| formula | symmetry | case | functional | remark | result |
|---|---|---|---|---|---|
| diamond cubic Si | - | Au_Si-Cᵢ associate, spin state with total moment 1 μB for defect charge 0 and 0 μB for defect charge -1 | r2SCAN | the spin is unsure; the same atoms are lower as another defect; may be a broken-symmetry spin state; such values missed their lab check | photoluminescence linewidth at 0 K for recombination of a conduction-band electron with the defect in charge state 0 0.09 eV; photoluminescence linewidth at 0 K for recombination of a valence-band hole with the defect in charge state -1 0.08 eV |
| 4H-SiC | - | Al_C center, k-type C site, M = 1 μB (q = +2), M = 2 μB (q = +1), metastable structure at q = +1 | DD-r²SCAN | the same atoms are lower as another defect; the spin is unsure; such values missed their lab check | photoluminescence linewidth at 0 K for recombination of a conduction-band electron with the defect in charge state +2 0.36 eV |
| monoclinic HfO2 | P21/c | N on O's site next to Ta on Hf's site, on the O site with 4 Hf neighbours at a mean 2.20 Å, net spin 0 μB at charge 0 and 1 μB at charge -1 | r2SCAN | the host also self-traps holes; such values missed their lab check | photoluminescence linewidth at 0 K for recombination of a valence-band hole with the defect in charge state -1 0.50 eV |
| α-Al₂O₃ | - | Te_O center, net spin moment: 1 μB for charge +3, 0 μB for charge +2, metastable defect configuration for charge +2 | HISS | one charge is never the lowest (negative U); such values missed their lab check | photoluminescence linewidth at 0 K for recombination of a conduction-band electron with the defect in charge state +3 0.68 eV; photoluminescence linewidth at 0 K for recombination of a valence-band hole with the defect in charge state +2 0.66 eV |